La4Ni3Sn8 (Pmm2)
functional: r2SCAN
G: 39.0 GPa
E-modulus: 99.2 GPa
Poisson ratio: 0.27
crystal density: 7.48 g cm⁻³
K: 72.5 GPa
universal anisotropy: 0.32

Y2BC (C2/m)
functional: r²SCAN+rVV10
G: 44.1 GPa
E-modulus: 108 GPa
Poisson ratio: 0.23
crystal density: 4.40 g cm⁻³
K: 60.4 GPa
universal anisotropy: 1.3

Y2MnNi3Ge4 (P-4m2)
functional: r2SCAN
G: 59.2 GPa
E-modulus: 152 GPa
Poisson ratio: 0.29
crystal density: 7.14 g cm⁻³
K: 119 GPa
universal anisotropy: 0.29

NaLi3GeO4 (I41/a)
functional: r2SCAN
G: 34.0 GPa
E-modulus: 86.9 GPa
Poisson ratio: 0.28
crystal density: 3.10 g cm⁻³
K: 64.9 GPa
universal anisotropy: 0.75

La3BeSbS7 (P63)
functional: r2SCAN
G: 25.8 GPa
E-modulus: 65.4 GPa
Poisson ratio: 0.27
crystal density: 4.45 g cm⁻³
K: 46.1 GPa
universal anisotropy: 0.73

D023 MnPd3 (I4/mmm)
functional: r2SCAN
G: 55.3 GPa
E-modulus: 149 GPa
Poisson ratio: 0.35
crystal density: 10.5 g cm⁻³
K: 162 GPa
universal anisotropy: 1.6

IrCuGaAl (Cmme)
functional: r2SCAN
G: 93.1 GPa
E-modulus: 240 GPa
Poisson ratio: 0.29
crystal density: 10.9 g cm⁻³
K: 191 GPa
universal anisotropy: 0.19

YMgGa2 (P4/mmm)
functional: r2SCAN
G: 53.7 GPa
E-modulus: 127 GPa
Poisson ratio: 0.18
crystal density: 5.18 g cm⁻³
K: 65.5 GPa
universal anisotropy: 0.12

Pt2AuIn (I4/mmm)
functional: r2SCAN
G: 46.6 GPa
E-modulus: 129 GPa
Poisson ratio: 0.39
crystal density: 17.3 g cm⁻³
K: 188 GPa
universal anisotropy: 0.51

PdSeO4 (C2/c)
functional: r2SCAN
G: 12.2 GPa
E-modulus: 30.8 GPa
Poisson ratio: 0.26
crystal density: 4.49 g cm⁻³
K: 13.8 GPa
universal anisotropy: 16

Mg2SnS (R-3m)
functional: r2SCAN
G: 39.0 GPa
E-modulus: 96.4 GPa
Poisson ratio: 0.24
crystal density: 3.94 g cm⁻³
K: 60.4 GPa
universal anisotropy: 0.29

C23H29O4P (P1)
functional: r²SCAN+rVV10
G: 4.1 GPa
E-modulus: 10.9 GPa
Poisson ratio: 0.33
crystal density: 1.26 g cm⁻³
K: 10.3 GPa
universal anisotropy: 1.2

strontium digermanide (SrGe2) (R-3m)
functional: r2SCAN
G: 36.1 GPa
E-modulus: 87.8 GPa
Poisson ratio: 0.22
crystal density: 4.96 g cm⁻³
K: 51.5 GPa
universal anisotropy: 0.51

C6H8BrNO (P21/c)
functional: r²SCAN+rVV10
G: 3.4 GPa
E-modulus: 9.5 GPa
Poisson ratio: 0.41
crystal density: 1.77 g cm⁻³
K: 16.6 GPa
universal anisotropy: 1.0

Ruddlesden-Popper Sr2ZrO4
functional: r2SCAN
G: 72.7 GPa
E-modulus: 184 GPa
Poisson ratio: 0.26
crystal density: 5.07 g cm⁻³
K: 129 GPa
universal anisotropy: 0.26

Ca3Ag3Zn2 (Cmcm)
functional: r2SCAN
G: 18.9 GPa
E-modulus: 50.2 GPa
Poisson ratio: 0.33
crystal density: 5.13 g cm⁻³
K: 48.7 GPa
universal anisotropy: 0.03

Rh3SiB (P21/m)
functional: r2SCAN
G: 65.3 GPa
E-modulus: 179 GPa
Poisson ratio: 0.37
crystal density: 9.61 g cm⁻³
K: 232 GPa
universal anisotropy: 2.5

HfTaNiP (P21/m)
functional: r2SCAN
G: 114 GPa
E-modulus: 289 GPa
Poisson ratio: 0.27
crystal density: 12.3 g cm⁻³
K: 209 GPa
universal anisotropy: 0.36

BaSnOTe (Pnma)
functional: r²SCAN+rVV10
G: 19.6 GPa
E-modulus: 49.9 GPa
Poisson ratio: 0.27
crystal density: 5.96 g cm⁻³
K: 34.8 GPa
universal anisotropy: 2.5

GaSnS2 (I4/mcm)
functional: r2SCAN
G: 13.3 GPa
E-modulus: 36.1 GPa
Poisson ratio: 0.36
crystal density: 4.36 g cm⁻³
K: 41.4 GPa
universal anisotropy: 3.9

MgAg3Zn4 (Immm)
functional: r2SCAN
G: 24.0 GPa
E-modulus: 66.3 GPa
Poisson ratio: 0.38
crystal density: 8.03 g cm⁻³
K: 91.5 GPa
universal anisotropy: 7.9

tellurohauchecornite (BiNi9TeS8)
functional: r2SCAN
G: 50.4 GPa
E-modulus: 128 GPa
Poisson ratio: 0.28
crystal density: 6.50 g cm⁻³
K: 94.0 GPa
universal anisotropy: 0.11
expt.: BiNi9TeS8 (tellurohauchecornite, P4/mmm): density 6.5 g/cm³ (calculated from X-ray cell)

Zr3Fe8In (R3m)
functional: r2SCAN
G: 76.4 GPa
E-modulus: 192 GPa
Poisson ratio: 0.26
crystal density: 7.82 g cm⁻³
K: 132 GPa
universal anisotropy: 0.21

ZrV4Ru5 (P4/mmm)
functional: r2SCAN
G: 89.7 GPa
E-modulus: 238 GPa
Poisson ratio: 0.33
crystal density: 9.34 g cm⁻³
K: 231 GPa
universal anisotropy: 0.11